Computed values

r²SCAN run on Be8HfTa3 [Fmmm] finished: volume = 11.7 Å³/atom
HSE06+D3 run on Sr₃Bi₂S₆ [R3̄m, #166] finished: volume = 26.8 Å³/atom